With r²SCAN+SOC, we obtain for a phosphorus dopant on a germanium site in Si2CGe (space group Pmc2_1) (P doping level: 25%) a density of states N(E) averaged over approximately E_F ± 0.4 eV of 0.162 states/eV per atom.